Computed values

α-CsReO4 | r²SCAN | net magnetic moment 0.00 μB per atom
Ag2PdBr6 (C2/m) | HSEsol | net magnetic moment 0.00 μB per atom
Rb4PdBr2 (P4/mmm) | r2SCAN+rVV10 | net magnetic moment 0.08 μB per atom
Ba2MnFeO6 (Cc) | r2SCAN+U | net magnetic moment 0.00 μB per atom
Ba2AgTeO6 (I4/mmm) | r²SCAN | net magnetic moment 0.00 μB per atom
Sr2Rh4H13 (F-43m) | r²SCAN | net magnetic moment 0.00 μB per atom
BeAl3SiN5 (P1) | r²SCAN | net magnetic moment 0.00 μB per atom
rhombohedral Fe-I boracite (Fe3B7O13I) | r2SCAN+U | net magnetic moment 0.00 μB per atom
Cs2LaCuBr6 (Fm-3m) | HSE | net magnetic moment 0.00 μB per atom
NaFeCrO5 (C2/c) | r2SCAN+U | net magnetic moment 0.00 μB per atom
NaLi2FeF6 (P-31c) | r2SCAN+U | net magnetic moment 0.00 μB per atom
NbMnAs (Pnma) | r²SCAN | net magnetic moment 0.00 μB per atom
K3Cu3P2 (R-3m) | HSEsol | net magnetic moment 0.00 μB per atom
KPbF3 (R3c) | PBE0 | net magnetic moment 0.00 μB per atom
LiCaBi (Pnma) | r²SCAN | net magnetic moment 0.00 μB per atom
VF4 (Ima2) | r2SCAN+U | net magnetic moment 0.00 μB per atom